Simulation summary

Task: estimate the DFT-r2SCAN result for Mn2IrPt (Cmmm).
Answer: average volume per atom 14.2 Å^3/atom

As measured, Zn3(PO4)2 (monoclinic) has a density of 4 g/cm³ (288 K).
Task: estimate the DFT-r2SCAN result for Zn3(PO4)2 (P21/c).
Answer: crystal density 4.45 g cm⁻³, energy relative to competing phases 21 meV per atom and cohesive energy per atom 4.72 eV atom⁻¹

Q: What does DFT-HSE06 give for NO2 (P1)?
A: The theoretical bandgap is 3.40 eV.

Task: estimate the r2SCAN+DMFT at 600 K with U = 6.4 eV and a fixed double counting, paramagnetic result for MoMn4C2 (C2/c) (u: 6.4, double counting: fixed, bands: r2scan, kelvin: 600).
Answer: theoretical paramagnetic-phase band gap from dynamical mean-field theory 0.0 eV, maximum persistent local moment μ_loc (one Cartesian component, paramagnetic DMFT) 1.91 Bohr magnetons and maximum root-mean-square z component of the instantaneous local moment in DMFT 2.71 Bohr magnetons

Task: estimate the DFT-r2SCAN result for LaCoC (P21/c).
Answer: shear modulus 44 GPa and Young's modulus of elasticity 118 GPa

Q: What does DFT-r2SCAN give for FeB3 (Pmn21)?
A: The largest site-resolved magnetic moment is 0.76 Bohr magnetons, the net magnetization is 0.00 T, the magnitude of the spin polarization at the Fermi level is 0.00 % and the energetic preference for ferromagnetism over the lowest-lying alternative ordering is -17.9 meV per magnetic atom.

Task: estimate the r2SCAN+U result for Cu2PtO4 (C2/m).
Answer: largest site-resolved magnetic moment 0.66 Bohr magnetons, net magnetization 0.00 T and energetic preference for ferromagnetism over the lowest-lying alternative ordering -101 meV per magnetic atom

Q: What does r2SCAN+rVV10 give for BaZnTi2N4 (Ama2)?
A: The E_form is -1.31 eV atom⁻¹.

Q: What does DFT-r2SCAN give for Hf2SiN4 (P-4m2)?
A: The average volume per atom is 11.6 Å^3/atom.

Q: What does r2SCAN+U give for the (011) facet of Ni2FeSbO6 (Pna21)?
A: The γ_surf is 1.43 J/m².

Task: estimate the DFT-r2SCAN result for the (10-10) surface of Li7Ni2N3 (P-3m1).
Answer: γ_surf 0.51 J/m²

Q: What does r2SCAN+rVV10 give for Hg3Bi2P4 (Cm)?
A: The magnetic moment is 0.00 Bohr magnetons per atom.